First-principles data

chlorine transfer from adsorbed SiCl$_{2}$N(C(CH$_{3}$)(NCH$_{3}$))(CH$_{3}$) to the Co/Si-terminated CoSi(100) surface leaving adsorbed SiClN(C(CH$_{3}$)(NCH$_{3}$))(CH$_{3}$) by RPBE//rev-vdW-DF2 (remark: not checked against measurements) → reaction energy (each species adsorbed separately) 0.46 eV
a-Si$_{3}$N$_{4}$ with 4.3 NH$_{2}$/nm² and 4.3 NH/nm², reaction [C5H7O2]* + Hf(MeCp)2Me(OMe) → Me* + [C5H7O2]Hf(MeCp)2(OMe) (Hf(MeCp)2Me(OMe) = methoxo(methyl)bis(methylcyclopentadienyl)hafnium) at a full inhibitor layer of acetylacetone (enol) (bound by Hacac + NH2* → C5H7O2* + NH3; 3.4 per nm²), less one molecule per cell,, simulation cell cross-section 1.16 nm² by ωB97M-V//r2SCAN+rVV10 (remark: not checked against measurements; its edge-sharing tetrahedra may be unusually reactive; one patch of a glass that a learned potential made; the slab has a lower form) → reaction energy (from the separated reactants to the adsorbed products) -1.68 eV, reaction energy (from the separated reactants to the separated products) -0.50 eV
the reaction Ta(CH3O)2* → Ta(CH3O)* + CH3O* on Si-terminated TaSi2(10-12) by optB88-vdW//rev-vdW-DF2 (remark: this method puts whole depositions too far uphill) → reaction energy (each species adsorbed separately) -0.12 eV
methylated amorphous SiO$_{2}$ with 2.8 Si-CH$_{3}$/nm² and 1.4 OH/nm² (model of SiOCH), reaction RuCpEt(CO)2 → Ru(C5H5)Et(CO)* + CO (RuCpEt(CO)2 = dicarbonyl(cyclopentadienyl)(ethyl)ruthenium) at a full inhibitor layer of (dimethylamino)trimethylsilane (bound by SiMe3(NMe2) + H* → SiC3H9* + C2H7N; 0.7 per nm²), simulation cell cross-section 1.45 nm² by optB88-vdW//r2SCAN+rVV10 (remark: not checked against measurements; one patch of a glass that a learned potential made; the slab may have a lower form) → reaction energy (from the separated reactants to the adsorbed products) 1.19 eV
bare TiN(100) surface, reaction SiMe2(tBu)(NMe2) → C8H20NSi* + H* (by C-H scission, on the surface's metal atoms; SiMe2(tBu)(NMe2) = (tert-butyl)(dimethylamino)dimethylsilane), simulation cell cross-section 1.16 nm² by r2SCAN+rVV10 (remark: not checked against measurements) → reaction energy (from the separated reactants to the adsorbed products) -0.43 eV
H$_{12}$Si$_{108}$ model of a-Si:H with 10% H, reaction Si-Si + NH3 → Si-NH2 + H-Si of one molecule with one Si-Si bond, averaged over 3 representative bonds by PBE0-D3(BJ) on r2SCAN+rVV10 geometries (remark: the same calculation in r2SCAN+rVV10 missed its lab check on reaction energies; a learned potential made the glass; some cells of the glass have a lower form; many such bonds gave no path; at some sites the search may have missed a lower form) → reaction energy (from the free gas and the empty glass, negative if favourable) 1.34 eV
elementary step CH$_{3}$C(O)CHC(CH$_{2}$)O* + O* → CH$_{2}$C(O)CHC(CH$_{2}$)O* + OH* on Co(0001) by optB88-vdW//rev-vdW-DF2 (remark: not checked against measurements) → reaction energy (each species adsorbed separately) 0.27 eV
MoOI$_{3}$* → MoOI$_{2}$* + I* on Mo(321) by optB88-vdW//rev-vdW-DF2 (remark: this method puts whole depositions too far uphill; a pose with a barely broken bond is lower; a bond is so stretched that an adsorbate may be little more than its pieces) → reaction energy (each species adsorbed separately) -0.85 eV
CF$_{3}$CHO* → CF$_{3}$CO* + H* on Rh(111) by RPBE//rev-vdW-DF2 (remark: not checked against measurements) → reaction energy (each species adsorbed separately) -0.43 eV
the reaction AlH(CH2CHCH2)* → AlH* + CH2CHCH2* on Al/Co-terminated CoAl(110) by rev-vdW-DF2 (remark: this method puts whole depositions too far uphill) → reaction energy (each species adsorbed separately) -0.11 eV
elementary step CH$_{3}$C(CH$_{2}$)CH$_{2}$* + O* → CH$_{3}$C(CH)CH$_{2}$* + OH* on W(110) by optB88-vdW//rev-vdW-DF2 (remark: not checked against measurements) → reaction energy (each species adsorbed separately) 0.79 eV
HCOO* → CO$_{2}$* + H* on Ru(0001) by r2SCAN+rVV10//rev-vdW-DF2 (remark: not checked against measurements) → reaction energy (each species adsorbed separately) 0.12 eV
the reaction (CH3)2NNH2* → N(CH3)2* + NH2* on N-terminated ε-TaN(10-11) by rev-vdW-DF2 (remark: not checked against measurements) → reaction energy (each species adsorbed separately) -3.23 eV
OSG (SiCOH) with two methyl groups per three Si atoms (modeled as Si$_{27}$C$_{18}$O$_{45}$H$_{54}$), reaction Si-CH3 + H2S → Si-SH + CH4 of one molecule with one Si-CH3 bond, for one representative 1.85 Å Si–C bond, attacked Si coordinated by 3 O and 1 C, leaving C by 3 H and 1 Si, at 108°, 112° and 113° to the breaking bond by r2SCAN on r2SCAN+rVV10 geometries (remark: the same calculation in r2SCAN+rVV10 missed its lab check on reaction energies; the glass is a bond-switching model) → reaction energy (from the free gas and the empty glass, with the by-product removed to the gas, negative if favourable) -0.63 eV
the reaction H2O* → OH* + H* on Si-terminated tetragonal MoSi2(112) precovered with 14.5 O per nm², 1.24 nm² cell by rev-vdW-DF2 (remark: not checked against measurements; the surface itself rearranges; the layer rearranges into a lower form than its reference; the layer has a lower arrangement that the search missed; may include a further rebuilding of the surface) → reaction energy (each species adsorbed separately) -0.32 eV
Si(111), with one H on each top Si atom, etch step (*Si)SiHF2 → *SiF + SiHF(g) (SiHF leaving), 1.15 nm² cell by rev-vdW-DF2//r2SCAN+rVV10 (remark: r2SCAN+rVV10 missed its lab check on desorption) → reaction energy (to the separated products) 2.60 eV
the reaction CH3NH* → CH3N* + H* on Si-terminated TiSi(210) (axes b < c < a) by RPBE//rev-vdW-DF2 (remark: not checked against measurements) → reaction energy (each species adsorbed separately) -0.27 eV
amorphous Al2O3, reaction Al-O + HCl → Al-Cl + H-O of one molecule with one Al-O bond, at one 1.77 Å bond picked for a low transition state, with the attacked Al bonded to 4 O, and the leaving O to 3 Al at angles of 91° and 138° to the bond by r2SCAN+rVV10 (remark: this method missed its lab check on reaction energies; a learned potential made the glass; other bonds change too; the search is unsure in glasses with a metal; the molecule falls apart with next to no barrier; the attacked bond doesn't fully break) → reaction energy (from the free gas and the empty glass, negative if favourable) -0.20 eV
reaction Rh(CH3C(O)CHC(CH2)O)(acac)* → Rh(acac)* + CH3C(O)CHC(CH2)O* on Si-terminated MnP-type RhSi(011) (axes b < a < c), acac: acetylacetonate by r2SCAN+rVV10//rev-vdW-DF2 (remark: this method puts whole depositions too far uphill) → reaction energy (each species adsorbed separately) -1.48 eV
fragmentation of surface-bound SiH$_{3}$SiHSiH$_{3}$ into SiH$_{3}$SiH and SiH$_{3}$ adsorbates on ZrSi$_{2}$(021) (Si as the terminating layer, unit cell edges c < a < b) by RPBE//rev-vdW-DF2 (remark: not checked against measurements; a bond is so stretched that an adsorbate may be little more than its pieces) → reaction energy (each species adsorbed separately) -0.63 eV
the reaction SiI2N(C(CH3)(NCH3))(CH3)* → SiIN(C(CH3)(NCH3))(CH3)* + I* on Ru/Si-terminated CsCl-type RuSi(110) by optB88-vdW//rev-vdW-DF2 (remark: not checked against measurements) → reaction energy (each species adsorbed separately) -0.32 eV
SiHCl$_{2}$* → SiCl$_{2}$* + H* on Ir(111) by r2SCAN+rVV10//rev-vdW-DF2 (remark: not checked against measurements) → reaction energy (each species adsorbed separately) -1.04 eV
the reaction Ti(N(CH3)2)(Cp)* → Ti(Cp)* + N(CH3)2* on Si-terminated C49-TiSi2(021) (axes a < c < b) by r2SCAN+rVV10//rev-vdW-DF2 (remark: this method puts whole depositions too far uphill) → reaction energy (each species adsorbed separately) -0.88 eV
otherwise H-covered 4H-SiC(000-1) with bilayer steps, reaction SiH2Cl2(g) → SiH2Cl* + Cl* (dissociative adsorption) at two neighbouring atoms of a step's edge (bare Si and bare Si), 2.62 nm² cell by rev-vdW-DF2//r2SCAN+rVV10 (remark: not checked against measurements; a structure isn't fully relaxed; its electronic state is in doubt) → reaction energy (from the separated reactants to the product) -3.15 eV